{"compound": "wz-Zn0.67Mg0.33O with Si and compensating vacancies on 4.17% and 4.17% of the cation lattice sites, respectively", "system": "stress-free, one quasi-random Zn28Mg16Si2O48 cell", "method": "r2SCAN+rVV10", "remark": "not checked against measurements", "static relative permittivity εr normal to c at constant strain": 7.46, "low-frequency dielectric constant for E ∥ c, clamped cell": 8.56}